[band alignment (HSE06, as a correction to r2SCAN)] Sr2CaWO6 (P21/c), (001) surface, against: GaN (remark: from the mean of two faces 1.3 eV apart; about 1.7 eV less on a face of like energy): conduction-band discontinuity ΔEC with respect to GaN (HSE06 hybrid functional) = 1.74 eV
[band alignment (HSE06, as a correction to r2SCAN)] gasparite-(La) (LaAsO4), (011) surface: conduction-band discontinuity ΔEC with respect to GaN (HSE06 hybrid functional) = 1.13 eV, HSE06 hole injection barrier from GaN = 2.08 eV, HSE06 limiting barrier height from GaN at the most stable surface = 1.13 eV
[band alignment (HSE06, as a correction to r2SCAN)] strontium aluminum tantalum oxide SrAlTaO5 (C2/c), (100) surface, against: GaN (remark: about 0.5 eV more on a face of like energy): conduction-band discontinuity ΔEC with respect to GaN (HSE06 hybrid functional) = 1.08 eV